Calculated properties

crystal; case; method; remark; core-level In 3d5/2 binding energy (from the vacuum level of the adsorbate-free surface, calibrated to one measured line) [eV]
hydroxylated (111) surface of bixbyite-type In2O3 with a bridging OH coverage of 3.4 nm⁻²; "surface In atom (bonded to 5 O; 1.5 Å below the adsorbate-free surface's top heavy atom) beside the adsorbed product of the step O-H* + GaEt3 → O-GaEt2* + C2H6, adsorbed at a surface density of 0.56 × 10¹⁴ per cm²"; r2SCAN ΔSCF on r2SCAN+rVV10 geometries; "its lab check passed, but had no case like this; its calibration, in a metal, may not carry over; the product may have lower forms"; 448.74